Calculations on Na substituting for Bi in Bi2Si3O9 [P63/m] (1 in 4) with PBE0 yield a computed energy of the lowest unoccupied state relative to the highest occupied state of 2.836 eV.
With r²SCAN, we obtain for cubic CHf₂ [Fd3̄m] a computed energy of the lowest unoccupied state relative to the highest occupied state of 0.000 eV.